First-principles data

Formula  Case  Theory  Remark  Harmonic band position averaged over modes with intensities as weights [cm⁻¹]
hydroxylated (101) face of α-cristobalite SiO2 with 4.9 OH nm⁻² present as single silanols  band of the Si-O stretch of O bonded to Ge and Si (mixed with the bend of OH bonded to Ge; Ge-O stretch of O bonded to Ge and Si; 2 modes per cell) at the reacting site before the step Ge-O-H* + Hf(NMe2)4 → Ge-O-Hf(NMe2)3* + HNMe2 (earlier: GeCl4 binds at O-H and loses Cl as HCl, then H2O replaces the grafted group's Cl with OH, releasing HCl (three times)), 1.6 nm² cell  DFT (PBEsol)  such values missed their lab check in r2SCAN+rVV10  1117